{"formula": "cubic perovskite CaNiH3", "xc": "r²SCAN", "theoretical density [g cm⁻³]": 3.94, "energy above the convex hull of competing phases [meV/atom]": -22, "atomization energy per atom [eV per atom]": 3.27, "DOS at the Fermi level [per eV per atom]": 0.16}